DFT results

According to rev-vdW-DF2, adsorbed CH3OH on Mo(321) has a shortest O-Mo distance (adsorbate O, surface Mo) of 2.32 angstrom, a longest carbon-hydrogen bond length in the adsorbate of 1.10 angstrom, a d(C–O) in the adsorbate of 1.46 angstrom and a d(O–H) in the adsorbate of 1.00 angstrom.